When a freestanding sheet of alpha-ZrNI (1-layer) is calculated with r2SCAN+D3(BJ), the hole effective mass mh* harmonically averaged over directions is 0.333 m0.